Interstitial Pt in wurtzite GaN (P63mc) (charge +1, spin 1/2, about C1 symmetry, nucleus: Pt with 3 N at 1.95 to 2.45 Å and 5 Ga at 2.23 to 2.67 Å, part of the defect and with the most spin) was studied in r2SCAN on HSE06 geometries (remark: transition-metal guests' couplings missed their lab check; the orbital term is left out, and may be large; in a test radical the isotropic part was over 25% off the all-electron value), where its axial component (A$_{∥}$ − A$_{iso}$)/2 of the ¹⁹⁵Pt hyperfine tensor equals -151 MHz.

Within r2SCAN on HSE06 geometries, platinum at the titanium position in rutile (titanium(IV) oxide) (charge +2, spin 1, about C1 symmetry, nucleus: Pt with 6 O at 1.91 to 1.97 Å, part of the defect, 1.91 Å from the atom with the most spin) (remark: transition-metal guests' couplings missed their lab check; the orbital term is left out, and may be large; in a test radical the isotropic part was over 25% off the all-electron value) is found to have an axial component (A$_{∥}$ − A$_{iso}$)/2 of the ¹⁹⁵Pt hyperfine tensor of 62.3 MHz.

Platinum at the silicon position in 3C-carborundum (3C polytype, charge 0, spin 1, about Cs symmetry, nucleus: Pt with 4 C at 2.04 to 2.05 Å, part of the defect and with the most spin) was studied in DD-PBE0 on HSE06 geometries (remark: transition-metal guests' couplings missed their lab check; the ground state is unsure; the orbital term is left out, and may be large), where its axial component (A$_{∥}$ − A$_{iso}$)/2 of the ¹⁹⁵Pt hyperfine tensor equals -80.6 MHz.